{"compound": "YSe2S", "space_group": "Cmcm, No. 63", "method": "r2SCAN+rVV10, from the optical spectrum", "ħω_p (Drude) [eV]": 7.11}